Calculated properties

1. clean NiAl(110), O atom (bonded to H and C, and to Al of the surface) of intact adsorbed EtOH, θ = 1.08 nm⁻²: r²SCAN+rVV10 bond length O-H 0.97 Å, bond length O-C 1.46 Å, bond length O-Al (to the surface) 1.98 Å, height above the adsorbate-free surface's top heavy atom 2.1 Å
2. AlMe2Cl adsorbed on fluorinated α-Al2O3(0001), with 5.1 terminal F and 5.1 bridging F per nm², undissociated, 0.73 molecules/nm²: rev-vdW-DF2//r²SCAN+rVV10 (remark: not checked against measurements; counts from the monomer, though the vapour can be largely dimers) adsorption energy (negative if bound) -1.55 eV